Simulation summary

* NiPtF6 (space group No. 148): AM05 (remark: doubtful: the cell and its end members may not have kept one structure) energy of mixing from PtF3 and NiF3 in the R-3c structure -142.1 meV/atom